DFT results

Formula & Space group & Case & Method & Remark & me* [m0] \\
\hline
Li₂SrTaNbO₇ & I4mm, tetragonal & 1/1 SL & PBE & - & 0.45 \\
AlGaPAs & Pmm2, orthorhombic & 1/1 SL & GLLB-SC & - & 0.33 \\
LiCuTa₂O₆ & R3̄, rhombohedral & 2/2 SL & PBE & - & 0.63 \\
PdPtAs4 & C2 & 2 + 2 superlattice & PBEsol & doubtful: the k-points may have missed a band edge, or a crossing of bands & 0.14 \\
Sc₂AlGaN₄ & Cm, monoclinic & 1/1 SL & PBEsol & - & 0.38 \\
NaAgCl₂ & P4/nmm, tetragonal & 2/2 SL & r²SCAN & - & 0.39 \\
PbHfO₃ (lead hafnium oxide) & P4mm, tetragonal & - & PBEsol & - & 0.31 \\
LaYBr₃Cl₃ & P3, trigonal & 2/2 SL & PBEsol & doubtful & 1.75 \\